Computed values

Task: estimate the r2SCAN result for the (114) surface of TiRh4In3 in I4/mmm (ending in TiRh4In3 over TiRh4In3).
Answer: surface energy γ 1.39 J m-2

Q: What does r2SCAN give for the complex formed by a carbon-for-oxygen substitution and a sulfur-for-oxygen substitution in monoclinic hafnium oxide (remark: C_O–S_O(+6) may not be converged; a level of C_O–S_O may be missing)?
A: The metastable (7+/6+) charge transition level above the VBM is -0.51 eV and the metastable (6+/5+) charge transition level above the VBM is 2.08 eV.